Simulation summary

With r2SCAN, we obtain for tetragonal Nb4Ti (space group I4/m, no. 87) a theoretical density of 7.80 g/cm3, a formation energy ΔEcp relative to the most competing phases of 32 meV/atom, a cohesive energy of 6.05 eV per atom and a DOS at EF of 1.49 per eV per atom.